DFT results

We ran HSE06 on Mo2AuC (P63/mmc) (on the lattice of Nb2AuC) and found that its density of states N(E) averaged over approximately E_F ± 0.2 eV is 0.518 states/eV per atom. When AgCu2In (Ama2) is calculated with HSE06, the density of states N(E) averaged over approximately E_F ± 0.2 eV is 0.283 states/eV per atom. When orthorhombic Ta2WGe6 (C222, No. 21) is calculated with r2SCAN+rVV10, the density of states N(E) averaged over approximately E_F ± 0.2 eV is 0.257 states/eV per atom. When Hf2GaSb3 (P-4m2) (at 4.5 GPa) is calculated with HISS, the density of states N(E) averaged over approximately E_F ± 0.2 eV is 0.253 states/eV per atom. We ran HSE06 on trigonal YZn2Ge2 (P-3m1, No. 164) and found that its density of states N(E) averaged over approximately E_F ± 0.2 eV is 0.323 states/eV per atom. We ran r2SCAN on cubic Co4Ti3Fe (Im-3m, No. 229) (on the lattice of Co4Mn3Fe) and found that its density of states N(E) averaged over approximately E_F ± 0.2 eV is 0.632 states/eV per atom, its DOS spin polarization near E_F is 56.13 % and its highest spin magnetic moment among all atomic sites is 3.060 μ_B. When tetragonal ZrPt8 (I4/mmm, No. 139) (on the lattice of WPt8) is calculated with LDA, the density of states N(E) averaged over approximately E_F ± 0.2 eV is 0.898 states/eV per atom. When tetragonal Nb3Au2 (I4/mmm, No. 139) (-1.2% biaxial strain in the (001) plane) is calculated with LDA, the density of states N(E) averaged over approximately E_F ± 0.2 eV is 0.690 states/eV per atom, the energy difference ΔE with respect to the unstrained lattice is 4.841 meV atom⁻¹ and the avg. in-plane stress (+ = tension) is -3.670 GPa. When PtIr2Cu3 (P-6m2) (+1.5% biaxial strain in the (0001) plane) is calculated with r2SCAN, the density of states N(E) averaged over approximately E_F ± 0.2 eV is 1.116 states/eV per atom, the energy difference ΔE with respect to the unstrained lattice is 8.936 meV atom⁻¹ and the avg. in-plane stress (+ = tension) is 6.644 GPa. We ran TM on rhombohedral PdAu2In4 (R-3m, No. 166) and found that its density of states N(E) averaged over approximately E_F ± 0.2 eV is 0.375 states/eV per atom. When Rh4TiAl5 (P4/mmm) (on the lattice of Rh4CuAl5) is calculated with HSE06, the density of states N(E) averaged over approximately E_F ± 0.2 eV is 0.194 states/eV per atom. When tetragonal HfZrRu2Sn2 (P-4m2, No. 115) is calculated with PBEsol, the density of states N(E) averaged over approximately E_F ± 0.2 eV is 1.548 states/eV per atom. When hexagonal AuAgIn2O4 (P-6m2, No. 187) (at 4 GPa) is calculated with vdW-DF3-opt2, the density of states N(E) averaged over approximately E_F ± 0.2 eV is 0.139 states/eV per atom. We ran PBEsol on tetragonal ScAg2Sb (P4/mmm, No. 123) and found that its density of states N(E) averaged over approximately E_F ± 0.2 eV is 0.352 states/eV per atom, its Fermi velocity averaged over the Fermi surface is 5.410 10⁵ m/s, its Hill shear modulus is 35.81 GPa, its E_Hill is 95.03 GPa, its elastic stiffness c11 is 137.6 GPa and its elastic stiffness c12 is 94.28 GPa. We ran r2SCAN on Ta4WV (P4/mmm) and found that its density of states N(E) averaged over approximately E_F ± 0.2 eV is 1.171 states/eV per atom, its intraband plasma frequency ω_p (isotropic average) is 6.552 eV, its unscreened plasma energy in the basal plane is 7.229 eV, its ω_p ∥ c is 4.924 eV, its product of resistivity and electron mean free path, averaged over directions is 6.051 10⁻¹⁶ Ω m² and its bulk resistivity × MFP, basal plane is 4.827 10⁻¹⁶ Ω m². We ran MS-B86bl on rhombohedral Ca2RhPt3 (R-3m, No. 166) and found that its density of states N(E) averaged over approximately E_F ± 0.2 eV is 0.415 states/eV per atom. We ran N12 on tetragonal Ni2PdGe (P4/mmm, No. 123) and found that its density of states N(E) averaged over approximately E_F ± 0.2 eV is 0.489 states/eV per atom and its Fermi velocity averaged over the Fermi surface is 1.599 10⁵ m/s. When Mg2Zr2Al (I4/mmm) is calculated with OFR2, the density of states N(E) averaged over approximately E_F ± 0.2 eV is 0.631 states/eV per atom. We ran LDA on Ta5Sn (Cmmm) and found that its density of states N(E) averaged over approximately E_F ± 0.2 eV is 0.756 states/eV per atom. We ran r2SCAN+SOC on tetragonal Nb3Zn2 (I4/mmm, No. 139) (on the lattice of Nb3Au2) and found that its density of states N(E) averaged over approximately E_F ± 0.2 eV is 0.731 states/eV per atom. We ran vdW-DF3-opt1 on rhombohedral MgSc2O (R-3m, No. 166) and found that its density of states N(E) averaged over approximately E_F ± 0.2 eV is 0.614 states/eV per atom and its Fermi velocity averaged over the Fermi surface is 2.586 10⁵ m/s. When trigonal NbTa4Mo (P3m1, No. 156) is calculated with HSE06, the density of states N(E) averaged over approximately E_F ± 0.2 eV is 0.890 states/eV per atom. We ran HSE06 on trigonal Ga3NAs2 (P3m1, No. 156) and found that its density of states N(E) averaged over approximately E_F ± 0.2 eV is 0.063 states/eV per atom. We ran BEEF-vdW on trigonal YScAu2Ge2 (P3m1, No. 156) and found that its density of states N(E) averaged over approximately E_F ± 0.2 eV is 0.279 states/eV per atom.